Computed values

We ran r2SCAN molecular dynamics on the recoil ejection of Ru from the surface of clean Ru(10-10) surface (single trajectory, 17.2 eV given to the Ru atom on top of the slab (8 Ru-Ru bonds to the surface), directed 50° off the outward normal along a random unobstructed azimuth, 0.92 nm² lateral cell, 0 K) and found that its Ru kinetic energy perpendicular to the surface at 132.71 fs is 0.92 eV, its Ru kinetic energy perpendicular to the surface at 177.47 fs is 0.48 eV and its Ru kinetic energy perpendicular to the surface at 234.12 fs is 0.32 eV.